{"formula": "Mn6ZrGe6(10-11) surface", "sg": "P6/mmm", "xc": "RPBE", "surface energy [J/m2]": 1.36}
{"formula": "SnFe5(010) surface", "sg": "Cmmm", "xc": "r2SCAN", "surface energy [J/m2]": 1.82}
{"formula": "BiSnPt2Ba(101) surface", "sg": "P2_1/m", "xc": "r2SCAN+rVV10", "surface energy [J/m2]": 0.95}
{"formula": "Al16Ag15KTe8Se24(112) surface", "sg": "P1", "xc": "r2SCAN", "surface energy [J/m2]": 0.37}
{"formula": "Hf7Cu10", "sg": "Cmce", "case": "(221) surface", "xc": "r2SCAN", "surface energy [J/m2]": 2.16}
{"formula": "Er3CuAl3Si2", "sg": "P-62m", "case": "(11-20) surface", "xc": "r2SCAN", "surface energy [J/m2]": 1.40}
{"formula": "Sr3MgGe2O8", "sg": "C2/c", "case": "(11-2) surface", "xc": "r2SCAN", "surface energy [J/m2]": 1.07}
{"formula": "ScB4", "sg": "P4/mbm", "case": "(221) surface", "xc": "r2SCAN+rVV10", "surface energy [J/m2]": 1.89}